Simulation summary

At the GGA-PBEsol level, Cd6SO5 (R3) shows an atomic volume of 17.1 Å3/atom. At the r²SCAN level, Bi2O6PdSr (R3) shows a unit cell dimension a of 5.916 Å and a unit-cell edge length c of 14.81 Å. At the PET-OMAD-S (machine-learned potential) level, C2Hf5N4Ti3 (P1) shows a Voigt–Reuss–Hill shear modulus of 122.8 GPa, an aggregate Young's modulus Y (VRH) of 306.0 GPa, an ω_max(Γ) of the simulation cell of 700.9 cm⁻¹, an enthalpy of mixing ΔH_mix from the P1 end members Hf4CN2 and Ti4CN2 of 33.63 meV per atom, a Poisson's ratio (Voigt–Reuss–Hill average) of 0.245 and a longitudinal acoustic velocity (polycrystalline average) of 5.832 km s⁻¹. According to GGA-PBEsol, B2K3O6Y (Pnnm) has a calculated widest band gap in the vicinity of the Fermi level of 3.231 eV and a calculated energy gap between occupied and unoccupied states of 3.231 eV. According to DFT-LDA, a thin (010)-oriented layer of AuSe3SrY (about 8 Å thick, orientation given in the ordered crystal's axes, with tellurium in place of the outermost selenium) has a calculated Eg (direct) of 1.093 eV. At the GGA-PBEsol level, the (110) surface of Ru4Rh5 (I4/mmm) (11.3 Å film) shows a surface energy γ of 3.51 J m-2. According to GGA-PBEsol, the (11-20) surface of Hf2ZrC2N (P3m1) (4.9 Å film) has a surface energy γ of 3.71 J m-2. At the r²SCAN level, a neutral tellurium vacancy (site 2 of 2) in Bi3La8SnTe4 (R-3m) (32-atom supercell, elemental reference states) shows an E_form of 4.66 eV.